At the PBEsol + non-self-consistent spin-orbit coupling on rescaled r²SCAN geometries level, a suspended (111)-oriented film, 0.38 nm in thickness, of cubic tantalum mononitride (space group Fm-3m) (3 atomic planes thick, tantalum outermost on each side) shows a density of states at the Fermi level of 0.413 states/(eV atom).

At the r²SCAN+rVV10 level, initially bare hexagonal La2O3(0001), after replacing 5.8 O per nm² by 2 Br each (1.20 nm² cell) (remark: a rebuilt layer, which a real surface needn't reach) shows a surface-modification-induced change in vacuum level relative to the electrostatic potential at the slab center of 1.57 eV.

At the rev-vdW-DF2 level, *CHCHO → *C2H2 + *O over Rh(100) (remark: not checked against measurements) shows a ΔEr (each adsorbed species calculated separately) of -0.36 eV.

At the PBEsol on rescaled r²SCAN geometries level, a free-standing 0.61 nm diameter [100] nanowire of Ru2Si (space group Pnma) (12 atoms per repeat, as Ru8Si4, 300 K, current along the wire) (remark: not checked against measurements; functionals differ widely on its moments; very sensitive to the Fermi level) shows a ballistic conductance of 3.03 G₀, an area-specific ballistic conductance G_bal/A of 0.798 ×10¹⁵ S/m², a (G_bal/A)/(G_bal/A)_bulk of 1.55, a CRTA conductivity divided by the bulk value at identical τ of 0.893 and a ballistic conductance fraction max(G↑, G↓)/(G↑ + G↓) of 50 %.

At the BEEF-vdW on rev-vdW-DF2 geometries level, an ordered monolayer of the thiol C10H5F17S (R-SH → RS* + H*, R = 1H,1H,2H,2H-perfluorodecyl, H* on a surface anion) on bare monoclinic ZrO2(001) (3.73 molecules per nm², 1 per cell) (remark: this kind of calculation missed its lab check; such changes were mostly too negative; the surface may rebuild to a lower form) shows a WF shift vs. uncoated substrate (flat-band vacuum-level step) of 0.56 eV.

At the r²SCAN+rVV10 level, the reaction Sn-O-H* + ZnEt2 → Sn-O-ZnEt* + C2H6 (next cycle's ligand exchange; following O-H* + SnCl4 → O-SnCl3* + HCl and then O-SnCl3* + H2O → O-SnCl2(OH)* + HCl and then O-SnCl2(OH)* + H2O → O-SnCl(OH)2* + HCl and then O-SnCl(OH)2* + H2O → O-Sn(OH)3* + HCl; the grafted Sn is bonded to one O and one OH of the surface) on (101) surface of α-cristobalite SiO2 with 4.9 Q³ silanols per nm² (lateral cell size 1.63 nm²) (remark: the starting surface has a lower form) shows a product bond length r(Zn–O) for the newly formed bond of 1.87 Å.

At the ωB97M-V//ωB97X-D3(BJ) level, the gas-phase oxidative addition of HBr to Pt(CH3)2(CO) to form PtH(CH3)2Br(CO) (remark: this method missed its lab check on activation energies; part of the path wasn't followed, so the barrier may be higher) shows an enthalpy barrier at 298 K for the singlet channel relative to the free reactants of -31.2 kJ mol⁻¹.

At the LDA level, Li/Si co-substituted wurtzite AlN with cation-site fractions of 2.08% Li and 4.17% Si (unstressed, one Al45Si2LiN48 SQS, uniform polarity inversion across the flat-layer hexagonal state) (remark: the same calculation in r2SCAN+rVV10 missed its lab check; real films switch at far lower fields) shows an intrinsic coercive field from the maximum slope of the switching path, forward of 27.1 MV/cm and an intrinsic coercive field from the maximum slope of the switching path, backward of 27.3 MV/cm.

According to HSE06 on r²SCAN geometries, a Ga atom (bonded to 4 O; 3.32 Å from the defect) at interstitial H (charge +1; as a hydroxyl; nearest metals Ga at 2.3 Å, In at 2.7 Å, Ga at 3.1 Å, In at 3.3 Å and Ga at 3.3 Å) in amorphous In-Ga mixed oxide with a molar In-to-Ga ratio of 1:2 (remark: such values missed their lab check; a learned potential made the glass) has a ⁷¹Ga C_Q of 20.3 MHz.

At the r2SCAN level, an O atom (bonded to 3 In and 1 Ga; 2.65 Å from the defect) at interstitial H (charge +1; as a hydroxyl; nearest metals Ga at 2.4 Å, In at 2.5 Å, In at 2.8 Å, In at 2.9 Å and In at 3.0 Å) in In-Ga-Zn oxide (amorphous, 3:2:1 metal atomic ratio) (remark: such values missed their lab check; a learned potential made the glass) shows an oxygen-17 quadrupolar coupling C_Q of -2.77 MHz and an electric-field-gradient (EFG) asymmetry η of 0.61.

According to ωB97M-V/SMD//B3LYP-D4 with no outer waters, [Cu(C6H15NO3)(H2O)]²⁺(aq) (trigonal bipyramidal, doublet, ligand bound by 3 alcohol OH and 1 amine N, protonated at coordinated alcohol O ×3; ligand, in any protonation state: triethanolamine) (remark: a structure keeps a stray imaginary mode) has a Wiberg bond order of the Cu–N(amine) bond of 0.31, a lowest Wiberg bond order from Cu to the ligand's alcohol OH of 0.12, a highest Wiberg bond order from Cu to the ligand's alcohol OH of 0.14 and a Cu–OH2 Wiberg bond index of 0.18.

At the r2SCAN level, an O atom (bonded to 4 Zn at 1.94 to 1.99 Å) in amorphous In-Zn mixed oxide with a molar In-to-Zn ratio of 1:2 (undefected host, quenched structure no. 5) (remark: such values missed their lab check; a learned potential made the glass) shows an oxygen-17 quadrupolar coupling C_Q of 1.68 MHz and an electric-field-gradient (EFG) asymmetry η of 0.44.

At the PBEsol ΔSCF on r²SCAN+rVV10 geometries level, a C atom (in CH3; bonded to 3 H, and to 3 Co of the surface) of reacted AlHMe2 (split into CH3Al (on Co), H (on Co) and CH3 (on Co)) on adsorbate-free Co(0001) (coverage 1.19 × 10¹⁴ cm⁻²) (remark: its lab check passed, but had no case like this; other products may be lower) shows a binding energy of the C 1s photoemission line (zero at the Fermi level, calibrated using one measured line) of 283.94 eV.

According to HSE06 on r²SCAN geometries, an O atom (bonded to 1 In and 2 Zn; to 1 In and 3 Zn without the defect; 3.62 Å from the defect) at an O vacancy (charge +2; the missing O was bonded to 4 Zn; nearest metals Zn at 1.5 Å, Zn at 1.9 Å, Zn at 2.8 Å, Zn at 2.9 Å and Zn at 3.0 Å) in amorphous In-Zn mixed oxide with a molar In-to-Zn ratio of 1:3 (remark: such values missed their lab check; a learned potential made the glass; includes a lasting rearrangement of the glass; the sign means little, as η is near 1) has an oxygen-17 quadrupolar coupling C_Q of -3.86 MHz.

At the HSE06 on r²SCAN geometries level, a Ga atom (bonded to 4 O; 2.92 Å from the defect) at an O vacancy (charge +2; the missing O was bonded to 2 Ga and 1 Zn; nearest metals Zn at 2.1 Å, Ga at 2.4 Å, Zn at 2.9 Å, Ga at 2.9 Å and In at 3.1 Å) in amorphous InGaZnO4 (remark: such values missed their lab check; a learned potential made the glass) shows a ⁷¹Ga C_Q of 19.1 MHz.

At the PW6B95-D3(BJ)//ωB97X-D3(BJ) level, the gas-phase protolysis MoHCp(CO)3 + HCOOH → Mo(HCOO)Cp(CO)3 + H2 (remark: the same calculation in ωB97M-V missed its lab check on transition metals' reaction enthalpies) shows an enthalpy change of the reaction at 298 K of 13.1 kJ mol⁻¹.

At the RPBE//rev-vdW-DF2 level, CF3C(O)CO* dissociation into CF3CO* and CO* on Ir(100) (remark: not checked against measurements) shows a ΔEr (each adsorbed species calculated separately) of -1.71 eV.

At the RPBE on rescaled r²SCAN geometries level, the V_C–F complex in cubic niobium monocarbide (space group Fm-3m) (F with 6 Nb and 12 C neighbors) (remark: not checked against measurements) shows an Eb of interstitial F to the vacancy (no ZPE, Eb > 0 for attraction) of 3.78 eV and a zero-point-corrected vacancy binding energy E_bind of interstitial F (ZPE from r2SCAN, positive when binding is favorable) of 3.79 eV.

According to PBEsol ΔSCF on r²SCAN+rVV10 geometries, a C atom (bonded to 3 H and C; one of 2 alike) of intact adsorbed AlMe2(OiPr) on MgO(100) (clean surface) (coverage 0.71 × 10¹⁴ cm⁻²) (remark: not checked against measurements) has a C 1s CLS (zero at C attached to 3 H and C in gas-phase Me2AlOiPr) of -1.02 eV.

According to transition-state theory on rev-vdW-DF2//r²SCAN+rVV10, the etch step (*Ge)(*GeH)2Ge• + CHF3(g) → (*Ge)(*GeH)2GeF + CHF2(g) (the dangling bond taking F from CHF3) on Ge(110) surface with each topmost Ge atom bonded to one H atom (1.36 nm² slab model) (remark: r2SCAN+rVV10 missed its lab check on barriers; semilocal DFT tends to lower or remove radicals' barriers) has a log₁₀[r(1 Torr, 25 °C)/s⁻¹] for reaction from the gas phase (r per free site) of -14.6, a log₁₀[r(1 Torr, 250 °C)/s⁻¹] for reaction from the gas phase (r per free site) of -7.0, a log₁₀[r(1 Torr, 600 °C)/s⁻¹] for reaction from the gas phase (r per free site) of -2.7, a log10 of the rate constant in s⁻¹ for passage from the adsorbed state through the TS at 25 °C of -6.5 and a log10 of the rate constant in s⁻¹ for passage from the adsorbed state through the TS at 250 °C of 1.9.

According to LAK on r²SCAN geometries, a Zn atom (bonded to 4 O; to 5 O without the defect; 3.78 Å from the defect) at interstitial H (charge +1; as a hydroxyl; nearest metals Zn at 2.4 Å, Zn at 2.6 Å, In at 2.7 Å, In at 2.9 Å and In at 2.9 Å) in amorphous In-Zn mixed oxide with a molar In-to-Zn ratio of 2:1 (remark: such values missed their lab check; a learned potential made the glass) has a ⁶⁷Zn quadrupolar coupling constant C_Q of -21.2 MHz.

At the r²SCAN + harmonic transition-state theory level, Cl hopping between interstitial positions in tetragonal tungsten disilicide (space group I4/mmm) (slowest axis ∥ [001]) (remark: not checked against measurements; most of the impurity would be trapped at vacancies, so a measured diffusivity would be lower) shows a log10 diffusivity (m²/s, T = 100 °C) of -31.4, a log10 diffusivity (m²/s, T = 400 °C) of -19.8, a log10 diffusivity (m²/s, T = 800 °C) of -14.4, a diffusion Ea (local Arrhenius slope, 400 °C) of 1.94 eV and a log10 of the diffusion pre-exponential factor D0 (m²/s) at 400 °C of -5.3.

According to HISS, Si on Hf's site next to Si on Hf's site in monoclinic HfO2 (space group P21/c) (net spin 0 μB at charge 0 and 1 μB at charge -1) (remark: one charge is never the lowest (negative U); such values missed their lab check) has a vertical optical transition energy for electron ionization at q = -1 of 3.76 eV.

According to r²SCAN + harmonic transition-state theory, a regular O atom near the interface of Al2O3 on cation-terminated In0.5Ga0.5As(001) (0.6 Å into the amorphous Al2O3 from interface 1, the upper cation-terminated (001) face of In0.5Ga0.5As against Al2O3, total charge +1, reaction: H in a bond of the channel → H on the interface's O) (remark: one path at one site in one model; the bonds that change differ from those named; only H's modes are counted, with one too many at the saddle; no tunnelling; not checked against measurements) has a hydrogen/deuterium rate ratio of the back reaction at 125 °C of 2.3 and a hydrogen/deuterium rate ratio of the back reaction at 400 °C of 1.6.